Experimentally, unstrained ZnS (phase not stated) has a hole mass of 0.57 m_e (weighted average).
Q: What does r²SCAN give for 8H-ZnS (space group P63mc) (-1.6% biaxial strain in the (0001) plane)?
A: The harmonic average of the effective mass of holes over crystal directions is 0.468 m₀, the ΔE vs. the undeformed cell is 5.263 meV/atom and the mean in-plane stress σ∥ (positive = tensile) is -2.659 GPa.

Q: What does GGA-PBE give for BaAl2ZrO6 (space group R32)?
A: The harmonic average of the effective mass of holes over crystal directions is 1.064 m₀.

Task: estimate the LDA result for MgZn2S3 (space group Cc) (+3.6% [001]/[010] shear strain).
Answer: harmonic average of the effective mass of holes over crystal directions 0.467 m₀, ΔE vs. the undeformed cell 2.703 meV/atom and shear stress 1.219 GPa

Task: estimate the WC result for HfZrGe2O8 (space group I-4) (+3% (001) biaxial strain) (remark: doubtful).
Answer: harmonic average of the effective mass of holes over crystal directions 0.915 m₀

Q: What does GGA-PBEsol give for Tl2CO3 (space group C2/m) (+4.5% biaxial strain in the (010) plane) (remark: doubtful)?
A: The harmonic average of the effective mass of holes over crystal directions is 1.999 m₀.

Q: What does GGA-PBEsol give for SnSi6C7 (space group R3m)?
A: The harmonic average of the effective mass of holes over crystal directions is 0.611 m₀.

Task: estimate the PBE+D3(BJ) result for Rb2CaH2Cl2 (space group P4/mmm) (remark: doubtful).
Answer: harmonic average of the effective mass of holes over crystal directions 2.023 m₀

Q: What does GGA-PBE give for RbAlO2 (space group Pna21) (-2% biaxial strain in the (001) plane) (remark: doubtful)?
A: The harmonic average of the effective mass of holes over crystal directions is 1.661 m₀.

Task: estimate the GGA-PBEsol result for a sheet of Mo2SeS3 (uniaxial ε = -1.2% along the shortest lattice translation).
Answer: harmonic average of the effective mass of holes over crystal directions 0.617 m₀, ΔE vs. the undeformed cell 1.875 meV/atom and uniaxial stress (tension positive) -1.631 N/m

Task: estimate the GGA-PBEsol result for TiPb3O6 (space group P4/mmm) (remark: doubtful: the gap is so narrow that the bands may be inverted).
Answer: harmonic average of the effective mass of holes over crystal directions 0.576 m₀

Q: What does r²SCAN give for FeGa3 (iron trigallide) (space group P42/mnm)?
A: The harmonic average of the effective mass of holes over crystal directions is 1.452 m₀.

Q: What does GGA-PBEsol give for ScSbSeTe2 (space group P21/m) (-4.5% (001) biaxial strain)?
A: The harmonic average of the effective mass of holes over crystal directions is 0.533 m₀.